Simulation summary

r2SCAN+U predicts that Al2WO6 (P42/mnm) (temperature: 300) has a lattice thermal conductivity along the most conductive direction at 300 K (BTE, r2SCAN+U) of 15.78 W/(m K), a r2SCAN+U BTE mean phonon thermal conductivity at 300 K neglecting phonon-isotope scattering of 15.45 W/(m K), a four-phonon contribution to the total scattering rate of heat-carrying phonons at 300 K (BTE, r2SCAN+U) of 3.0 %, a MFP above which phonons contribute half of κ$_{L}$ at 300 K from the Boltzmann transport equation with r²SCAN+U of 64.8 nm, a lattice thermal conductivity along the a axis at 300 K from the Boltzmann transport equation with r2SCAN+U of 15.78 W/(m K) and a b-axis lattice thermal conductivity κ$_{l}$ at T = 300 K from Boltzmann transport theory at the r²SCAN+U level of 15.78 W/(m K).
DFT-r2SCAN gives CeBaN$_{2}$ (P6$_{3}$/mmc) a shear elastic modulus of 44 GPa and a Young modulus of 116 GPa.